Simulation summary

## orthorhombic Cs$_2$Sn$_2$Br$_3$I$_3$ in Pmmm, (001) in-plane biaxial strain of +1.5%
GGA-PBE results
longest Cs–neighbour distance in the first coordination sphere: 4.533 Å
lattice strain perpendicular to the (001) planes: -0.434 %

## orthorhombic CsCu$_2$I$_3$ in Cmcm
r²SCAN results
longest Cs–neighbour distance in the first coordination sphere: 4.112 Å

## orthorhombic Cs$_2$TeSe$_2$ in Cmc2$_1$
GGA-PBE results
longest Cs–neighbour distance in the first coordination sphere: 4.235 Å